{"compound": "amorphous InGaZnO4", "system": "O atom (bonded to 1 In, 1 Ga and 1 Zn; 1.78 Å from the defect) at interstitial H (charge -1; as a hydroxyl; nearest metals Zn at 2.4 Å, Ga at 2.7 Å, In at 2.8 Å, In at 2.9 Å and Zn at 3.3 Å)", "method": "HSE06 on r2SCAN geometries", "remark": "such values missed their lab check; a learned potential made the glass; metals trap two of the electrons, and in HSE06 such forms are almost never as stable as charge +1; includes a lasting rearrangement of the glass", "quadrupole coupling C_Q of ¹⁷O [MHz]": -3.80}